crystal; space group; functional; result
Ba3Br2F4; I4/mmm, no. 139; HSE06 hybrid DFT; "calculated minimum direct band gap 6.24 eV; calculated band gap including spin-orbit coupling 6.04 eV; calculated minimum direct band gap with spin-orbit coupling 6.04 eV"
Zr6VSb2; P-62m, no. 189; r2SCAN meta-GGA; largest sphere-integrated spin magnetic moment 1.31 μ_B
CuMoF6; I4/mmm, no. 139; r2SCAN+U; "average Bader volume per Cu atom 8.6 Å^3; average Bader volume per Mo atom 10.6 Å^3; average Bader volume per F atom 15.5 Å^3"
CsSmS2; R-3m, no. 166; r2SCAN+rVV10; "modulus of rigidity 27.1 GPa; Young modulus 67.9 GPa; Poisson ratio 0.25; theoretical density 4.82 g/cm³; hydrostatic bulk modulus 45.7 GPa; A^U 0.65"
Y3RhC4; Immm, no. 71; r2SCAN meta-GGA; "wavelength at the reflectance minimum 700 nm; R at the reflectance dip 38 %"
MgCr3Pd12; P4/mmm, no. 123; r2SCAN meta-GGA; ΔHf -0.2 eV per atom
ScPtGaSi; C2/m; r2SCAN meta-GGA; average interband ε₂ between 800 and 2500 nm 24
SrPdSi; P21/c, no. 14; HSE06 hybrid DFT; calculated energy band gap 0.0 eV
Y6AgTe3Se2; C2/m, no. 12; r2SCAN+rVV10; "average Bader volume per Ag atom 36.8 Å^3; average Bader volume per Y atom 16.8 Å^3; average Bader volume per Te atom 39.8 Å^3; average Bader volume per Se atom 32.4 Å^3"
Ge5Te4Se; I4/mmm, no. 139; GW (G0W0 from HSE06); "calculated minimum direct band gap 0.38 eV; VBM quasiparticle weight Z 0.78; quasiparticle renormalization factor Z at the CBM 0.78"
Co(H2SeO3)2Cl2·2H2O; P21/c, no. 14; r2SCAN+U+rVV10; "electron effective mass along the b axis 9.4 mₑ; electron effective mass me* at 12° from a 21 mₑ"
CsZnBr3; C2/m, no. 12; r2SCAN+rVV10; calculated energy band gap 4.3 eV
CsMgRhF6; Imma, no. 74; r2SCAN meta-GGA; ΔHf -2.8 eV per atom
KSn2(AsO4)3; R-3c; r2SCAN shifted to the HSE06 gap; "long-wavelength index of refraction 1.68; high-frequency dielectric constant ε∞ 2.81; n(589 nm) 1.70; birefringence Δn at long wavelengths 0.017; birefringence (λ = 589 nm) 0.017; Abbe value 44"
Sr2MgAu3Ge4; P-4m2, no. 115; r2SCAN meta-GGA; "spectral reflectance R(λ) at 450 nm 39 %; spectral reflectance R(λ) at 550 nm 42 %; spectral reflectance R(λ) at 633 nm 47 %; spectral reflectance R(λ) at 650 nm 49 %"
Sc2Hf3Zr; C2/c, no. 15; r2SCAN meta-GGA; "NN Hf–Hf separation 3.12 Å; nearest-neighbour Hf–Zr distance 3.12 Å; nearest-neighbour Sc–Hf distance 3.16 Å"